Simulation summary

hydroxylated α-cristobalite SiO2(101) (single silanols, 4.9 OH/nm²), band of the antisymmetric C-H stretch of CH2 bonded to C and Zn (mixed with the antisymmetric C-H stretch of CH3 bonded to C; one mode per cell) at the reacting site after the step Hf-O-H* + ZnEt2 → Hf-O-ZnEt* + C2H6 (earlier: HfCl4 binds at O-H and loses Cl as HCl, then H2O replaces the grafted group's Cl with OH, releasing HCl (three times)), cell area 1.6 nm²; rev-vdW-DF2 (remark: not checked against measurements; the product may have lower forms); infrared intensity per cell for polarization perpendicular to the surface: 4.8 km/mol